WC predicts that tetragonal ZrMoN2 (P4/mmm) has an average DOS within approximately ±0.2 eV of the Fermi level of 0.662 states/eV per atom and an average band velocity magnitude at E_F of 5.004 10⁵ m/s.